bare C54-TiSi2(001) slab, reaction HfCp2Me2 → Hf(C5H5)2Me* + Me* (with further changes of bonds; HfCp2Me2 = bis(cyclopentadienyl)dimethylhafnium), A = 1.57 nm² per cell by r2SCAN+rVV10 (remark: the slab has a lower form) -> Hf-C distance at the transition state (a bond that the reaction breaks) 3.12 Å, lower bound on the transition state's imaginary frequency 45 cm-1